| crystal | space group | system | method | remark | result | experiment |
|---|---|---|---|---|---|---|
| La6Co2Ni | P-31m, #162 | - | DFT (LDA) | - | average volume per atom 27.8 A^3/atom | - |
| BeZrIrAl | F-43m, #216 | - | rSCAN | - | enthalpy of formation -0.68 eV/atom | - |
| CaLa2IrO6 | R-3, #148 | - | DFT-PBEsol | - | total magnetic moment per atom 0.10 μB/atom | - |
| Bi6In2N | Fm-3m, #225 | - | LDA (VWN) | doubtful | density of electronic states g(E) within roughly 0.2 eV on either side of the Fermi level 0.599 states/eV per atom | - |
| Zn2LaAuTe4 | P2/m, #10 | at 1 GPa | DFT-HSE06 | doubtful | computed electronic band gap 0.25 eV | - |
| AgRhGeS4 | Imma | - | DFT-HSE06 | - | computed electronic band gap 1.59 eV | - |
| anti-K2NiF4-type Ca4Bi2O | - | +0.5% [100] uniaxial strain | HSE12 | - | computed direct band gap 2.025 eV | - |
| Zr2VS4Se2 | P3m1, #156 | - | rev-vdW-DF2 | - | average volume per atom 22.1 A^3/atom | - |
| MgRuGa | Amm2, #38 | - | DFT-HSE06 | - | minimum optical phonon frequency ω_min at the Γ point (imaginary modes negative) 87.35 cm-1 | - |
| NbPt7 | Fm-3m, #225 | - | DFT-PBEsol | - | enthalpy of formation -0.30 eV/atom | - |
| FeNi2Ga | Fm-3m, #225 | spin arrangement: tetrahedral | DFT-PBEsol | - | total magnetic moment per atom 0.00 μB/atom | FeNi2Ga (orthorhombic martensite): saturation moment per atom = 0.792 μB (5 K) |
| PtIn3 | I4/mmm, #139 | - | vdW-DF-cx | - | enthalpy of formation -0.02 eV/atom | - |
| Nb12InAl3 | Pmmm, #47 | - | DFT-PBEsol | - | density of electronic states g(E) within roughly 0.4 eV on either side of the Fermi level 1.200 states/eV per atom | - |
| ScAuSn5 | P4/mmm, #123 | using the ScAuIn5 cell parameters | DFT-r2SCAN | - | average nearest-neighbor distance ⟨d_NN⟩ 2.935 Å; average distance from the Sn site to its first coordination shell 3.178 Å | - |
| Mg2BiSbO6 | R-3, #148 | - | DFT-PBEsol | - | onset of the high-absorption region (α ≥ 10/μm) 2.989 eV; power reflection coefficient at 589 nm 16.97 %; real refractive index (589 nm) 2.401; extinction coefficient κ (λ = 589 nm) 0.000; real refractive index (193 nm) 1.828; extinction coefficient κ (λ = 193 nm) 1.254 | - |
| L12 MnPt3 | Pm-3m | spins up-up-down-down | DFT-PBEsol | doubtful | energy difference ΔE with respect to the FM-initialised solution 11.00 meV per Mn atom | - |
| LuCuO3 | Pm-3m, #221 | - | DFT-r2SCAN | - | computed electronic band gap 0.00 eV | - |
| C26H26S2 | P-1, #2 | at 1 GPa | DD-r2SCANH | - | computed electronic band gap 3.90 eV | - |
| Ca3In2As4 | C2/m, #12 | - | PET-OMat-S (machine-learned potential) | - | minimum optical phonon frequency ω_min at the Γ point (imaginary modes negative) 29.03 cm-1 | - |
| Mn2AgSnSe4 | I-42m | - | PBEsol+DMFT | - | largest screened d-shell local moment in the paramagnetic phase 4.392 μB; max. instantaneous d moment 4.444 μB | - |
| LiO2Br | P4_2/ncm, #138 | (001) biaxial strain, ε = +2.4% | rev-vdW-DF2 | - | average volume per atom 14.3 A^3/atom | - |
| SrMoO3 | Imma, #74 | - | PET-OMat-S (machine-learned potential) | - | average volume per atom 13.3 A^3/atom | - |
| AgCd2GaS4 | Pmn2_1, #31 | (001) biaxial strain, ε = -1.5% | TASK | - | electron effective mass m* 0.22 m_e | - |
| Ge5C3 | P-43m, #215 | - | DFT-PBEsol | - | average volume per atom 14.4 A^3/atom | - |
| C16H8N2 | P-1, #2 | - | TASK | - | electron effective mass m* 2.40 m_e | - |
| Mo2Cr3C2 | C2/m | -1.2% uniaxial strain along [100] | DFT-r2SCAN | - | lattice parameter along the a axis 8.358 Å; b-axis length 2.869 Å; length of lattice vector c 6.648 Å; mass density 8.486 g/cm3; average nearest-neighbor distance ⟨d_NN⟩ 2.097 Å; minimum first-shell distance around Cr 2.021 Å | - |
| NaTl2TaSe4 | I-42m | - | DFT-PBEsol | - | average volume per atom 28.1 A^3/atom | - |
| Nb3Cr2Mo3 | Immm, #71 | - | DFT-HSE06 | - | enthalpy of formation 0.24 eV/atom | - |
| LaRuSnSi | P2_1/m, #11 | - | DFT-r2SCAN | - | density of electronic states g(E) within roughly 0.2 eV on either side of the Fermi level 0.339 states/eV per atom; isotropic shear modulus μ (Hill approximation) 54.46 GPa; modulus of elasticity (Hill average) 139.7 GPa; ν_H 0.282; polycrystalline longitudinal sound velocity 4.930 km/s; transverse sound velocity v_t of the polycrystalline aggregate 2.716 km/s | - |
| Cl | Pbca, #61 | - | B1WC | - | computed electronic band gap 3.09 eV | - |
| Nb3Ru6AlAg2 | Immm, #71 | - | DFT-r2SCAN | - | mass density 10.35 g/cm3; average nearest-neighbor distance ⟨d_NN⟩ 2.630 Å; lattice parameter along the a axis 4.384 Å; b-axis length 6.256 Å; length of lattice vector c 13.19 Å; mean bond length between the Ag site and its 8 nearest neighbours 2.746 Å | - |
| MgPbSSe | P-6m2, #187 | (0001) biaxial strain, ε = +0.8% | DFT-PBEsol | - | minimum optical phonon frequency ω_min at the Γ point (imaginary modes negative) 36.44 cm-1 | - |